Calculated properties

At the r2SCAN+rVV10 level, scandium boride (Sc3B4) (Immm, No. 71) shows a D_calc of 3.55 g/cm³, an energy relative to the most stable decomposition products of 68 meV per atom, a crystal binding energy relative to isolated atoms of 6.13 eV per atom and an electronic DOS g(EF) of 0.40 per eV per atom.